Computed values

According to DFT-r2SCAN, H interstitial in amorphous In-Ga-O (In:Ga = 1:2) (q = -1, H–Ga = 1.78 Å, H–In = 1.95 Å, nearest O at 2.36 Å from H) (remark: a learned potential made the glass; this method's wavenumbers just missed their lab check) has a highest harmonic vibrational frequency of H of 1394 cm^-1 and a H Bader charge of -0.49 e. At the DFT-r2SCAN level, an O vacancy holding one H in amorphous InGaZnO4 of low density (4.75 g/cm³) (charge +1, with H bonded to In at 1.92 Å, In at 1.97 Å, and 2.69 Å from the nearest O) (remark: a learned potential made the glass; this method's wavenumbers just missed their lab check) shows a highest harmonic vibrational frequency of H of 1298 cm^-1 and a H Bader charge of -0.45 e.